scattering in proportion to the density of states in PBEsol with spin-orbit coupling run on Li2TbIn (Fm-3m), temperature: 300, doping: 20 finished: thermoelectric power for 10²⁰ electrons/cm³ at 300 K assuming a relaxation time inversely proportional to the density of states = -20 uV/K, Seebeck coefficient at 300 K and a hole concentration of 10²⁰ cm⁻³ (scattering rate proportional to the DOS) = -9 uV/K
r²SCAN run on LiCuH2 (R-3m) finished: V/N = 8.9 Å^3/atom
r²SCAN run on K2Au (I4/mcm) finished: width of the transparency window above the lowest plasmon = 0.53 eV, width of the photon-energy interval showing hyperbolic behaviour = 0.09 eV, chroma C* = 22, L* = 59, a* (CIE 1976 L*a*b*) = 11, b* value = 19
r2SCAN, static, by perturbation theory run on AgAlH4 (I-4) finished: static Kurtz–Perry effective NLO coefficient dKP = 3.47 pm/V, maximum co-polarised NLO coefficient d in the static limit = 4.74 pm/V